According to rev-vdW-DF2, rhombohedral HfSeHBr (R3m) has a mh* (harmonic average over directions) of 0.692 m_e.
According to GGA-PBEsol, trigonal Ni2Zn2Ge (P-3m1) has a DOS near EF (about ±0.2 eV) of 0.430 states/eV per atom, a Hill shear modulus of 61.80 GPa, a modulus of elasticity (Hill average) of 161.8 GPa, a single-crystal elastic constant C11 of 233.6 GPa, a single-crystal elastic constant C12 of 116.0 GPa and a single-crystal elastic constant C13 of 80.89 GPa.